formula & space group & method & remark & result \\
\hline
FeSeBr$_{7}$ & Pc, no. 7 & r²SCAN+U+rVV10 & - & elastic constant (C11) 21.3 GPa; elastic constant (C12) 6.1 GPa; elastic constant (C13) 7.5 GPa; elastic constant (C22) 21.7 GPa; elastic constant (C23) 10.1 GPa; elastic constant (C33) 12.8 GPa \\
YPtAg & Cmcm, no. 63 & DFT (r2SCAN) & - & elastic constant (C11) 159 GPa; elastic constant (C12) 100 GPa; elastic constant (C13) 98.0 GPa; elastic constant (C22) 135 GPa; elastic constant (C23) 78.3 GPa; elastic constant (C33) 157 GPa \\
BaZnCoF$_{6}$ & C2/c, no. 15 & r²SCAN+U & - & elastic constant (C46) -12.3 GPa \\
CaY$_{3}$In$_{4}$ & R$\bar{3}$m, no. 166 & DFT (r2SCAN) & - & elastic constant (C11) 107 GPa; elastic constant (C12) 36.5 GPa; elastic constant (C13) 22.6 GPa; elastic constant (C33) 122 GPa; elastic constant (C44) 21.5 GPa; elastic constant (C14) -17.8 GPa \\
BaCaPtO$_{3}$ & C2/m, no. 12 & DFT (r2SCAN) & - & elastic constant (C46) 11.4 GPa \\
La3GeS2 & Immm & r²SCAN+rVV10 & - & elastic constant (C44) 27.1 GPa; elastic constant (C55) 77.5 GPa; elastic constant (C66) 31.1 GPa \\
Ca$_{2}$ZrMoO$_{6}$ & P$\bar{1}$, no. 2 & r²SCAN+U & - & elastic constant (C11) 268 GPa; elastic constant (C12) 128 GPa; elastic constant (C13) 112 GPa; elastic constant (C22) 275 GPa; elastic constant (C23) 110 GPa; elastic constant (C33) 323 GPa \\
Mn$_{2}$RuRh & P4/mmm, no. 123 & DFT (r2SCAN) & - & elastic constant (C11) 276 GPa; elastic constant (C12) 160 GPa; elastic constant (C13) 153 GPa; elastic constant (C33) 283 GPa; elastic constant (C44) 134 GPa; elastic constant (C66) 137 GPa \\
La$_{5}$Ga$_{2}$Bi & I4/mcm, no. 140 & DFT (r2SCAN) & - & elastic constant (C11) 80.8 GPa; elastic constant (C12) 16.0 GPa; elastic constant (C13) 30.6 GPa; elastic constant (C33) 58.4 GPa; elastic constant (C44) 25.2 GPa; elastic constant (C66) 17.0 GPa \\
C16H12CdN10S2 & P-1 & r²SCAN+rVV10 & - & elastic constant (C24) -5.5 GPa; elastic constant (C25) 1.7 GPa; elastic constant (C26) -2.5 GPa; elastic constant (C34) -9.2 GPa; elastic constant (C35) 0.2 GPa; elastic constant (C36) -0.6 GPa \\
Y$_{2}$Pd$_{4}$Al$_{5}$ & Fmmm, no. 69 & DFT (r2SCAN) & - & elastic constant (C44) 49.1 GPa; elastic constant (C55) 73.2 GPa; elastic constant (C66) 64.2 GPa \\
RbLu(SO$_{4}$)$_{2}$ & P2/c, no. 13 & DFT (r2SCAN) & - & elastic constant (C11) 63.4 GPa; elastic constant (C12) 30.9 GPa; elastic constant (C13) 13.0 GPa; elastic constant (C22) 98.5 GPa; elastic constant (C23) 22.7 GPa; elastic constant (C33) 65.4 GPa \\
Y$_{2}$NiAu & P2$_{1}$/m, no. 11 & DFT (r2SCAN) & - & elastic constant (C11) 119 GPa; elastic constant (C12) 82.2 GPa; elastic constant (C13) 67.4 GPa; elastic constant (C22) 111 GPa; elastic constant (C23) 76.4 GPa; elastic constant (C33) 102 GPa \\
C$_{13}$H$_{12}$N$_{4}$O & P2$_{1}$, no. 4 & r²SCAN+rVV10 & - & elastic constant (C11) 12.3 GPa; elastic constant (C12) 12.3 GPa; elastic constant (C13) 8.9 GPa; elastic constant (C22) 21.6 GPa; elastic constant (C23) 11.7 GPa; elastic constant (C33) 16.6 GPa \\
Y2Rh6BC & Fm-3m & DFT (r2SCAN) & - & elastic constant (C11) 352 GPa; elastic constant (C12) 130 GPa; elastic constant (C44) 68.3 GPa \\
wurtzite mercuric sulfide & - & r²SCAN+rVV10 & - & elastic constant (C11) 80.1 GPa; elastic constant (C12) 55.5 GPa; elastic constant (C13) 47.7 GPa; elastic constant (C33) 91.5 GPa; elastic constant (C44) 11.1 GPa \\
Mo2AlSi & P4mm & DFT (r2SCAN) & - & elastic constant (C11) 341 GPa; elastic constant (C12) 115 GPa; elastic constant (C13) 149 GPa; elastic constant (C33) 356 GPa; elastic constant (C44) 167 GPa; elastic constant (C66) 156 GPa \\
C$_{4}$H$_{7}$NO$_{6}$P$_{2}$S$_{2}$ & P$\bar{1}$, no. 2 & r²SCAN+rVV10 & - & elastic constant (C44) 23.9 GPa; elastic constant (C55) 14.4 GPa; elastic constant (C66) 11.2 GPa; elastic constant (C14) 1.4 GPa; elastic constant (C15) -2.3 GPa; elastic constant (C16) 0.5 GPa \\
YScNi$_{2}$Si$_{4}$ & Amm2, no. 38 & DFT (r2SCAN) & - & elastic constant (C44) 69.2 GPa; elastic constant (C55) 82.0 GPa; elastic constant (C66) 72.9 GPa \\
Ca$_{3}$Mg$_{2}$In$_{4}$ & C2/m, no. 12 & DFT (r2SCAN) & - & elastic constant (C46) -2.0 GPa \\
La2ZnPtO6 & P21/c & DFT (r2SCAN) & - & elastic constant (C11) 243 GPa; elastic constant (C12) 142 GPa; elastic constant (C13) 139 GPa; elastic constant (C22) 193 GPa; elastic constant (C23) 127 GPa; elastic constant (C33) 254 GPa \\
BaSrPdO3 & C2/m & DFT (r2SCAN) & - & elastic constant (C11) 202 GPa; elastic constant (C12) 61.4 GPa; elastic constant (C13) 61.9 GPa; elastic constant (C22) 240 GPa; elastic constant (C23) 60.7 GPa; elastic constant (C33) 135 GPa \\
gamma-trizinc bis(orthophosphate) & - & DFT (r2SCAN) & - & elastic constant (C46) 1.2 GPa \\
C$_{8}$H$_{16}$N$_{2}$O$_{12}$Se$_{2}$V$_{2}$ & P$\bar{1}$, no. 2 & r²SCAN+rVV10 & - & elastic constant (C11) 67.5 GPa; elastic constant (C12) 12.4 GPa; elastic constant (C13) 18.8 GPa; elastic constant (C22) 34.5 GPa; elastic constant (C23) 18.2 GPa; elastic constant (C33) 64.8 GPa \\
BiCu3S4 & Pmn21 & DFT (r2SCAN) & - & elastic constant (C11) 100 GPa; elastic constant (C12) 60.8 GPa; elastic constant (C13) 60.3 GPa; elastic constant (C22) 95.8 GPa; elastic constant (C23) 59.2 GPa; elastic constant (C33) 116 GPa \\
Ca$_{3}$Y$_{2}$Sb$_{3}$O$_{14}$ & C2/m, no. 12 & DFT (r2SCAN) & - & elastic constant (C44) 86.7 GPa; elastic constant (C55) 77.3 GPa; elastic constant (C66) 85.6 GPa; elastic constant (C15) 17.5 GPa; elastic constant (C25) 7.7 GPa; elastic constant (C35) 3.5 GPa \\
YNiAu & C2/m & DFT (r2SCAN) & - & elastic constant (C44) 34.3 GPa; elastic constant (C55) 42.5 GPa; elastic constant (C66) 42.7 GPa; elastic constant (C15) 4.5 GPa; elastic constant (C25) 15.1 GPa; elastic constant (C35) 2.6 GPa \\
Ca$_{2}$CuP & Amm2, no. 38 & DFT (r2SCAN) & - & elastic constant (C11) 117 GPa; elastic constant (C12) 25.5 GPa; elastic constant (C13) 38.4 GPa; elastic constant (C22) 96.4 GPa; elastic constant (C23) 30.7 GPa; elastic constant (C33) 79.0 GPa \\
Zr$_{6}$GeP$_{2}$ & P$\bar{6}$2m, no. 189 & DFT (r2SCAN) & - & elastic constant (C11) 242 GPa; elastic constant (C12) 99.4 GPa; elastic constant (C13) 85.6 GPa; elastic constant (C33) 224 GPa; elastic constant (C44) 86.7 GPa \\
SrGaSn$_{2}$ & C2/c, no. 15 & DFT (r2SCAN) & elastically unstable & elastic constant (C46) 3.5 GPa \\
GdOs$_{2}$CP & Cmcm, no. 63 & DFT (r2SCAN) & - & elastic constant (C11) 292 GPa; elastic constant (C12) 165 GPa; elastic constant (C13) 153 GPa; elastic constant (C22) 433 GPa; elastic constant (C23) 153 GPa; elastic constant (C33) 394 GPa \\
Ti$_{2}$CrCoIr$_{2}$Ga$_{2}$ & P$\bar{4}$m2, no. 115 & DFT (r2SCAN) & - & elastic constant (C11) 346 GPa; elastic constant (C12) 78.6 GPa; elastic constant (C13) 157 GPa; elastic constant (C33) 261 GPa; elastic constant (C44) 136 GPa; elastic constant (C66) 63.8 GPa \\